DFT results

At the PBE0-D3(BJ) level, the gas-phase reaction ReI5 → ReI4 + I shows an interatomic distance from rhenium to the iodine atom of the leaving ligand in the reactant of 2.653 Å, a Σ(Wiberg-Mayer bond orders) to the leaving ligand of 0.85, a k_rel (relaxed force constant) of the bond undergoing dissociation of 130 N/m, a net Bader charge on the leaving group in the reactant of -0.29 e and a De (frozen fragment geometries) of 239 kJ mol⁻¹.